[HSE] near-interface P vacancy, Al2O3 on In-terminated (001) InP, 1.9 Å into the InP from interface 2, the lower cation-terminated (001) face of InP against Al2O3, at a site bonded to 4 In (remark: one site in one model; one charge is only metastable; this method missed its lab check; includes rebonding): vertical level above valence band of InP (charge -3 to -2) = 1.36 eV, relaxation energy after the vertical transition (charge -3 to -2) = 0.40 eV, mass-weighted displacement ΔQ between the charge states (-2/-3) = 6.4 amu^½ Å